Simulation summary

crystal, case, theory, remark, electromechanical coupling kt² [%]
"wz-GaN:Mg,Hf with 16.7% Mg and 16.7% Hf as percentages of all cation sites", "(0001) film at +2% biaxial strain, one quasi-random Ga32Mg8Hf8N48 cell", LDA, not checked against measurements, 19.1
"wz-GaN:Zn,Sn with 4.17% Zn and 4.17% Sn as percentages of all cation sites", "stress-free, one quasi-random Ga44Zn2Sn2N48 cell", LDA, not checked against measurements, 1.9
"AlN (wurtzite, P6_3mc)", (0001) film at -2% biaxial strain, PBEsol, the same calculation in r2SCAN+rVV10 missed its lab check, 4.3
wurtzite Zn0.67Mg0.33O with Ce on 2.08% of the cation sites and compensating vacancies on 2.08% of the cation sites, "stress-free, one quasi-random Zn30Mg16CeO48 cell", LDA, not checked against measurements, 13.4
wz-Al0.75Sc0.25N alloyed with P at an anion fraction of 8.33%, "stress-free, one quasi-random Al36Sc12P4N44 cell", r2SCAN, the same calculation in r2SCAN+rVV10 missed its lab check, 12.6
wurtzite Ga0.75Sc0.25N with La on 8.33% of the cation sites, "stress-free, one quasi-random Ga32Sc12La4N48 cell", r2SCAN, not checked against measurements, 9.3
wurtzite GaN with Zn on 16.7% of the cation sites and Si on 16.7% of the cation sites, "(0001) film at 0% biaxial strain, one quasi-random Ga32Zn8Si8N48 cell", r²SCAN+rVV10, not checked against measurements, 1.4
"wz-Al0.67Sc0.33N:Zn,Hf with 4.17% Zn and 4.17% Hf as percentages of all cation sites", "stress-free, one quasi-random Al28Sc16Hf2Zn2N48 cell", LDA, the same calculation in r2SCAN+rVV10 missed its lab check, 31.5
wurtzite AlN with 41.7% Sc on the cation sublattice, "(0001) film at +1% biaxial strain, one quasi-random Al28Sc20N48 cell", LDA, the same calculation in r2SCAN+rVV10 missed its lab check; functionals disagree widely, 48.8
"wz-GaN:Li,Ti with 2.08% Li and 4.17% Ti as percentages of all cation sites", "stress-free, one quasi-random Ga45Ti2LiN48 cell", r2SCAN, not checked against measurements, 1.6
"wz-ZnO:Na,Ga with 16.7% Na and 16.7% Ga as percentages of all cation sites", "stress-free, one quasi-random Zn32Na8Ga8O48 cell", LDA, "not checked against measurements; the gap is narrow, which makes responses unsure", 8.5
wz-ZnO alloyed with Se at an anion fraction of 8.33%, "stress-free, Zn48O44Se4 cell", HSE06, not checked against measurements, 6.2
wurtzite Al0.75Sc0.25N with 8.33% La on the cation sublattice, "stress-free, one quasi-random Al32Sc12La4N48 cell", HSE06, the same calculation in r2SCAN+rVV10 missed its lab check, 15.1
wurtzite ZnO with 33.3% Be on the cation sublattice, "stress-free, one quasi-random Zn32Be16O48 cell", HSE06, not checked against measurements, 3.5
w-GaN with 18.8% Ge and 6.25% compensating vacancies on the cation sublattice, "stress-free, one quasi-random Ga36Ge9N48 cell", r²SCAN+rVV10, not checked against measurements, 1.8
wurtzite GaN with 8.33% Dy on the cation sublattice, "stress-free, one quasi-random Ga44Dy4N48 cell", PBEsol, not checked against measurements, 3.1
"wz-AlN:Li,Hf with 8.33% Li and 16.7% Hf as percentages of all cation sites", "stress-free, one quasi-random Al36Hf8Li4N48 cell", LDA, the same calculation in r2SCAN+rVV10 missed its lab check, 22.4
"wurtzite-phase AlN in which 25% of the cations are replaced by magnesium and 25% by zirconium, with the substituents filling neighboring basal cation layers one by one", "stress-free, Al24Mg12Zr12N48 cell", r2SCAN, the same calculation in r2SCAN+rVV10 missed its lab check, 8.4
wurtzite GaN with Lu on 16.7% of the cation sites, "(0001) film at 0% biaxial strain, one quasi-random Ga40Lu8N48 cell", PBEsol, not checked against measurements, 4.6
"wz-GaN:Mg,Sn with 25% Mg and 25% Sn as percentages of all cation sites", "stress-free, one quasi-random Ga24Mg12Sn12N48 cell", HSE06, not checked against measurements, 4.6
"wz-GaN:Li,P with 4.17% Li and 4.17% P as percentages of all cation sites", "stress-free, one quasi-random Ga44Li2P2N48 cell", r²SCAN+rVV10, not checked against measurements, 1.6
wurtzite Al0.75Sc0.25N with 16.7% Ga on the cation sublattice, "stress-free, one quasi-random Al28Sc12Ga8N48 cell", HSE06, the same calculation in r2SCAN+rVV10 missed its lab check, 13.1
wurtzite AlN with 33.3% Lu on the cation sublattice, "(0001) film at +3% biaxial strain, one quasi-random Al32Lu16N48 cell", LDA, the same calculation in r2SCAN+rVV10 missed its lab check, 31.9
wurtzite AlN with 16.7% Gd on the cation sublattice, "(0001) film at +3% biaxial strain, one quasi-random Al40Gd8N48 cell", PBEsol, the same calculation in r2SCAN+rVV10 missed its lab check, 17.3
wurtzite ZnO with 8.33% Be on the cation sublattice, "(0001) film at +2% biaxial strain, one quasi-random Zn44Be4O48 cell", LDA, not checked against measurements, 11.3
wurtzite Ga0.75Sc0.25N with 16.7% Y on the cation sublattice, "stress-free, one quasi-random Ga28Sc12Y8N48 cell", r²SCAN+rVV10, not checked against measurements, 17.0
"wurtzite AlN with substitutional Ca on 18.8% of cations, charge-compensated by N vacancies on 6.25% of the N sublattice", "stress-free, one quasi-random Al39Ca9N45 cell", LDA, the same calculation in r2SCAN+rVV10 missed its lab check, 5.4
wurtzite AlN with 2.08% B on the cation sublattice, "stress-free, one quasi-random Al47BN48 cell", r2SCAN, the same calculation in r2SCAN+rVV10 missed its lab check, 6.1
wurtzite AlN with 16.7% Nd on the cation sublattice, "stress-free, one quasi-random Al40Nd8N48 cell", r2SCAN, the same calculation in r2SCAN+rVV10 missed its lab check, 4.6
wurtzite AlN with 41.7% Gd on the cation sublattice, "stress-free, one quasi-random Al28Gd20N48 cell", HSE06, the same calculation in r2SCAN+rVV10 missed its lab check, 13.6
wurtzite AlN with 16.7% Lu on the cation sublattice, "(0001) film at -3% biaxial strain, one quasi-random Al40Lu8N48 cell", r²SCAN+rVV10, this method missed its lab check, 3.9
wurtzite Al0.75Sc0.25N with Ge on 6.25% of the cation sites and compensating vacancies on 2.08% of the cation sites, "stress-free, one quasi-random Al32Sc12Ge3N48 cell", HSE06, the same calculation in r2SCAN+rVV10 missed its lab check, 15.4